Relaxed structures from a DFT study of the aqueous oxidation of the Ga-P bond of Ga(OH)2(H2O)-PH2 (a cluster model of GaP) by H2O2 with H3O⁺; 3 further explicit waters, its parts already together, multistep oxidation

They can include metastable forms and fragments. Learned potentials proposed many of the starting structures.

An intermediate (1 Ga, 17 H, 9 O and 1 P atoms, charge +1, singlet), relaxed in B3LYP-D4 in a continuum of water:
28
pbc="F F F"
O -0.347 1.731 0.224
Ga -0.949 0.505 -1.014
O -0.091 0.535 -2.637
O -0.511 -1.215 -0.274
P -3.339 0.523 -1.151
O 1.736 -1.419 -2.79
O 1.716 -1.953 -1.451
O 1.727 0.794 1.657
O 3.392 -0.4 -0.149
O -1.937 1.09 2.452
O -0.079 -1.132 2.284
H -0.339 2.64 -0.113
H -0.701 0.483 -3.389
H 0.328 -1.575 -0.708
H -0.37 -1.245 0.733
H -3.862 -0.169 -2.254
H -3.887 1.812 -1.244
H 1.05 -0.687 -2.757
H 2.399 -1.391 -0.964
H 1.017 1.253 1.132
H 2.071 1.451 2.281
H 0.688 -0.507 2.255
H 2.85 0.051 0.547
H 4.081 -0.883 0.334
H -3.966 -0.052 -0.035
H -1.485 0.242 2.616
H 0.237 -1.939 2.718
H -1.427 1.459 1.698

An intermediate (1 Ga, 17 H, 9 O and 1 P atoms, charge +1, singlet), relaxed in B3LYP-D4 in a continuum of water:
28
pbc="F F F"
O 0.438 -1.578 -0.201
Ga -0.593 -0.447 0.852
O 1.024 -0.265 2.202
O -0.756 1.387 0.628
P -1.84 -1.444 2.682
O 2.189 0.679 -1.827
O 1.619 -0.55 -2.32
O -2.213 -0.693 -0.411
O 3.08 0.499 0.771
O -1.862 0.361 -2.784
O -0.045 2.125 -1.802
H 1.175 -1.956 0.301
H 1.85 0.027 1.698
H 2.775 0.527 -0.17
H -1.411 -0.257 -3.38
H -1.8 -0.699 3.872
H -1.374 -2.71 3.076
H -0.193 1.863 1.257
H 1.415 1.312 -1.861
H 1.162 -0.932 -1.506
H -2.463 -1.623 -0.54
H -2.082 -0.312 -1.34
H 3.819 -0.13 0.783
H -0.331 1.941 -0.856
H 0.896 0.378 2.918
H -1.191 1.059 -2.578
H -3.21 -1.648 2.46
H -0.075 3.086 -1.925

An intermediate (1 Ga, 17 H, 9 O and 1 P atoms, charge +1, singlet), relaxed in B3LYP-D4 in a continuum of water:
28
pbc="F F F"
O 0.36 -1.699 -0.185
Ga 1.218 -0.722 1.276
O -0.401 -0.308 2.293
O -1.055 0.615 -2.668
P 2.889 -1.919 2.337
O 1.567 0.961 0.483
O 2.696 0.82 -0.424
O -0.438 2.349 -0.591
O 1.326 -0.575 -2.355
O -2.152 -1.099 -0.648
O -2.146 1.069 1.013
H 0.77 -1.421 -1.061
H -0.256 0.018 3.197
H 0.478 -0.123 -2.626
H -1.57 -0.028 -2.139
H 2.96 -0.998 3.418
H 1.959 -2.777 2.985
H -0.629 -1.527 -0.298
H 2.282 0.399 -1.22
H -1.623 1.7 0.446
H -0.881 1.346 -2.03
H -0.26 3.301 -0.591
H 1.688 -1.009 -3.142
H 0.373 1.904 -0.216
H -2.849 -1.769 -0.577
H -2.386 -0.378 -0.017
H -1.11 0.283 1.847
H -2.81 1.588 1.492

An intermediate (1 Ga, 17 H, 9 O and 1 P atoms, charge +1, singlet), relaxed in B3LYP-D4 in a continuum of water:
28
pbc="F F F"
O 0.031 -1.217 -0.095
Ga 0.51 0.242 1.118
O 1.942 1.259 0.537
O -0.799 1.541 0.257
P 1.856 -1.444 2.523
O -1.677 1.12 2.708
O -0.465 0.314 2.749
O -2.026 0.588 -1.905
O 0.394 -0.463 -2.587
O 2 1.614 -2.131
O -2.578 -1.503 -0.168
H 0.224 -1.002 -1.062
H 2.797 0.932 0.852
H -1.475 1.672 0.959
H -1.284 1.228 -0.562
H 2.96 -2.043 1.887
H 1.15 -2.582 2.959
H -2.377 0.442 2.72
H 2.445 -1.012 3.726
H -2.472 1.188 -2.521
H -1.244 0.219 -2.381
H -0.96 -1.41 -0.056
H 1.058 0.282 -2.535
H 0.7 -1.074 -3.274
H 2.919 1.546 -2.431
H 2.038 1.512 -1.14
H -3.001 -1.197 0.65
H -2.663 -0.753 -0.798

An intermediate (1 Ga, 17 H, 9 O and 1 P atoms, charge +1, singlet), relaxed in B3LYP-D4 in a continuum of water:
28
pbc="F F F"
O 0.123 -1.136 -0.711
Ga 0.506 0.293 0.729
O 1.647 1.198 -0.478
O -1.147 1.399 0.291
P 2.461 -1.143 1.573
O -1.958 -0.516 1.914
O -0.516 -0.692 2.047
O -1.814 1.357 -2.271
O 0.928 1.765 2.236
O 0.695 0.472 -2.827
O -2.291 -2.254 -0.209
H 0.214 -0.778 -1.627
H 1.685 2.147 -0.287
H -2.302 -3.217 -0.088
H -1.429 1.395 -0.674
H 3.221 -1.744 0.552
H 2.231 -2.25 2.412
H -1.847 0.931 0.803
H 3.475 -0.48 2.291
H -2.015 2.237 -2.624
H -0.945 1.106 -2.666
H -0.767 -1.566 -0.627
H 1.856 2.05 2.288
H 0.694 1.461 3.129
H 1.321 0.36 -3.556
H 1.195 0.87 -2.055
H -3.028 -2.061 -0.81
H -2.191 -1.203 1.244

The products' complex (1 Ga, 17 H, 9 O and 1 P atoms, charge +1, singlet), relaxed in B3LYP-D4 in a continuum of water:
28
pbc="F F F"
O -0.196 -0.888 -0.676
Ga 0.615 0.681 0.117
O 2.193 1.133 -0.737
O -0.311 1.564 1.454
P 1.159 -1.017 2.863
O -2.276 0.081 2.531
O 1.507 -0.517 1.469
O -0.349 1.917 -1.331
O -0.588 -0.721 -3.276
O 1.391 1.196 -3.298
O -2.056 -1.957 0.782
H -0.429 -0.851 -1.654
H 2.943 0.638 -0.376
H -0.728 2.372 1.121
H -1.546 0.66 2.176
H 2.268 -1.623 3.468
H 0.138 -1.978 2.87
H -2.022 -0.117 3.445
H 0.737 -0.007 3.739
H 0.09 1.818 -2.212
H -1.288 1.712 -1.467
H -0.938 -1.335 -0.147
H 0.153 -0.106 -3.479
H -0.373 -1.549 -3.734
H 1.867 1.774 -3.911
H 1.929 1.143 -2.464
H -1.726 -2.75 1.231
H -2.167 -1.273 1.498
